DFT results

[HSE06 + transition-state theory with r²SCAN prefactors] O_i in a-In-Ga-Zn-O (In:Ga:Zn = 2:3:1), mean over sites (remark: a learned potential made the glass; not checked against measurements; it may sooner change its charge at most sites; a lower hop is often missed): log10 of the lowest-barrier hop's rate per second (charge 0, the O-O bond passes to another pair of O, at 100 °C) = -6.5, log10 of the lowest-barrier hop's rate per second (charge 0, the O-O bond passes to another pair of O, at 250 °C) = -0.9, log10 of the lowest-barrier hop's rate per second (charge 0, the O-O bond passes to another pair of O, at 400 °C) = 2.2
[HISS + transition-state theory with r²SCAN prefactors] molecule of N2 occupying an interstice in an amorphous oxide of Ga and Zn in the atomic ratio 2:1, mean over sites beside voids (remark: a learned potential made the glass; not checked against measurements; a lower hop is often missed; one hop doesn't show how mobile it is): log10 of the lowest-barrier hop's rate per second (charge 0, N2 moves to another place, at 100 °C) = -7.3, log10 of the lowest-barrier hop's rate per second (charge 0, N2 moves to another place, at 250 °C) = -1.7, log10 of the lowest-barrier hop's rate per second (charge 0, N2 moves to another place, at 400 °C) = 1.4
[HSE06 (relaxed in HSE06) + transition-state theory with r²SCAN prefactors] Cl on O's site in amorphous In-Ga-Zn oxide (In:Ga:Zn = 1:3:6), mean over sites (remark: a learned potential made the glass; not checked against measurements; a lower hop is often missed; one hop doesn't show how mobile it is): log10 of the lowest-barrier hop's rate per second (charge +1, Cl moves to another place, at 100 °C) = -3.4, log10 of the lowest-barrier hop's rate per second (charge +1, Cl moves to another place, at 250 °C) = 1.4, log10 of the lowest-barrier hop's rate per second (charge +1, Cl moves to another place, at 400 °C) = 4.0
[HSE06 (relaxed in HSE06) + transition-state theory with r²SCAN prefactors] interstitial H in amorphous In-Ga-O with an In/Ga atomic ratio of 2/1, mean over sites (remark: a learned potential made the glass; not checked against measurements; only 9 of 32 sites gave a value; in r2SCAN it would probably ionise first at some sites; a larger cell would probably lower r2SCAN's barrier at most sites): log10 of the lowest-barrier hop's rate per second (charge -1, from H on metal to a hydroxyl, at 100 °C) = -1.9, log10 of the lowest-barrier hop's rate per second (charge -1, from H on metal to a hydroxyl, at 250 °C) = 2.5
[HSE06 (relaxed in HSE06) + transition-state theory with r²SCAN prefactors] interstitial Cl in amorphous In-Zn-O with an In/Zn atomic ratio of 1/2, mean over sites (remark: a learned potential made the glass; not checked against measurements; a lower hop is often missed; one hop doesn't show how mobile it is): log10 of the lowest-barrier hop's rate per second (charge -1, Cl moves to another place, at 100 °C) = -1.8, log10 of the lowest-barrier hop's rate per second (charge -1, Cl moves to another place, at 250 °C) = 2.2, log10 of the lowest-barrier hop's rate per second (charge -1, Cl moves to another place, at 400 °C) = 4.5
[DD-PBE0 + transition-state theory with r²SCAN prefactors] H-occupied O vacancy in amorphous In-Nb oxide with In:Nb = 5:1, mean over sites (remark: a learned potential made the glass; not checked against measurements): log10 of the lowest-barrier hop's rate per second (charge +1, from H on metal to a hydroxyl, at 100 °C) = -2.8, log10 of the lowest-barrier hop's rate per second (charge +1, from H on metal to a hydroxyl, at 250 °C) = 1.8, log10 of the lowest-barrier hop's rate per second (charge +1, from H on metal to a hydroxyl, at 400 °C) = 4.4
[DD-PBE0 + transition-state theory with r²SCAN prefactors] an O vacancy in amorphous Ga-Zn oxide (Ga:Zn = 1:1), mean over sites (remark: a learned potential made the glass; not checked against measurements): log10 of the lowest-barrier hop's rate per second (charge +2, the vacancy moves, at 100 °C) = 1.9